Calculated properties

According to r²SCAN, SrLa₂Co in R3̄m has an elastic constant C11 of 41.7 GPa, an elastic constant C12 of 26.5 GPa, an elastic constant C13 of 10.0 GPa, an elastic constant C33 of 29.8 GPa, an elastic constant C44 of 5.3 GPa and an elastic constant C14 of 2.4 GPa. At the r²SCAN+rVV10 level, K₂MnSb₂Se₆ in C2/m shows a ⟨q_Bader⟩(K) of 0.80 e, a ⟨q_Bader⟩(Mn) of 1.21 e, a ⟨q_Bader⟩(Sb) of 1.10 e and a ⟨q_Bader⟩(Se) of -0.84 e. According to r²SCAN with spin–orbit coupling, ottemannite Sn₂S₃ has a VB spin splitting of 0.00 meV, a valence-band spin-splitting coefficient α of 0.00 eV Å, a conduction-band spin splitting of 0.00 meV and a spin-splitting coefficient α for conduction electrons of 0.00 eV Å. According to r²SCAN+rVV10, MnSb2Te4 in C2/m has a K/μ of 2.10, a longitudinal wave speed c_L of 2.74 km s⁻¹, a transverse elastic wave velocity v_t of 1.48 km s⁻¹, an average sound speed v_avg of 1.65 km s⁻¹, a Debye temperature of 156 K and a theoretical minimum κ_L of 0.32 W/m·K. According to r²SCAN+rVV10, KTl₂AuO₂ in Pnnm has a computed direct band gap of 0.78 eV and a bandgap calculated with spin–orbit coupling (SOC) of 0.48 eV. According to r²SCAN, Mg3Ga8 in Immm has a plasma frequency of 5.87 eV, a √⟨v_F²⟩ of 9.28 ×10⁵ m/s, a ρ_0 × λ of 14.3 ×10⁻¹⁶ Ω m², an ω_p,min of 3.56 eV, a maximum Drude plasma frequency of 7.27 eV and a ρλ product along the best axis of 10.1 ×10⁻¹⁶ Ω m². At the r²SCAN+U level, Ba₂PuAmO₆ in Immm shows a computed direct band gap of 0.78 eV and a bandgap calculated with spin–orbit coupling (SOC) of 0.74 eV. According to r²SCAN, LiNdTiO₄ in P4/nmm has a m_n* parallel to the (001) plane of 0.61 m0. At the r²SCAN+rVV10 level, La₆GeP₂S₃ in C2/m shows an elastic constant C11 of 171 GPa, an elastic constant C12 of 28.8 GPa, an elastic constant C13 of 31.6 GPa, an elastic constant C22 of 137 GPa, an elastic constant C23 of 70.5 GPa and an elastic constant C33 of 129 GPa. At the r²SCAN+rVV10 level, CsAgHfS3 in P21/m shows a conduction-band density-of-states effective mass of 1.3 m0, a conduction-band effective DOS at room temperature of 3.8e+19 cm⁻³, an energy separation to the next conduction band of 0.26 eV, a m_h* of 1.0 m0, a m*_DOS,h of 2.0 m0 and an effective valence band density of states (300 K) of 6.9e+19 cm⁻³. According to r²SCAN+rVV10, C₅H₄NO₃PSn in P2₁/c has a hole effective mass at 22° from the a axis of 4.2 m0, a hole effective mass along b of 5.7 m0 and a hole effective mass at 6° from [101] of 9.9 m0. According to r²SCAN, Ba₂MoO₅ in I4mm has a minimum Mo–O interatomic distance of 1.75 Å and a minimum Ba–O interatomic distance of 2.66 Å.